Calculated properties

Formula & System & Theory & Remark & Result \\
\hline
iridium thermal ALD on the Ir(211) surface by alternating Ir(acac)(CO)₂ and HCOOH pulses & doses: 10 Pa for 2 s then 100 Pa for 10 s, with 5 s purges, acac: acetylacetonate & a mean-field microkinetic model on optB88-vdW//rev-vdW-DF2 (worse than guessing on published processes) & this model missed its lab check; every site acts as a step edge in the model; the precursor already loosens a ligand as it lands; the model has no sink for the precursor's carbon, so any that stays limits growth; unlimited, CVD-like growth from an endless supply of gas, with solid C favoured & net Ir growth per cycle (300 °C) 7.1 atoms/nm²; net Ir growth per cycle (400 °C) 33 atoms/nm² \\
thermal IrSi ALD on IrSi(011) (Si termination, b < a < c) with IrCl₃ precursor followed by SiH₄ co-reactant & doses: 10 Pa for 2 s then 100 Pa for 10 s, with 5 s purges & a mean-field microkinetic model on optB88-vdW//rev-vdW-DF2 (worse than guessing on published processes) & this model missed its lab check; growth from the precursor alone may be false; some by-products' volatility is assumed; saturation is unsure, as dense layers rebuild the surface; unlimited, CVD-like growth from an endless supply of gas, off the film's composition; the amount may depend on the film's assumed reach & net Ir growth per cycle (300 °C) 91 atoms/nm²; net Si growth per cycle (300 °C) 150 atoms/nm² \\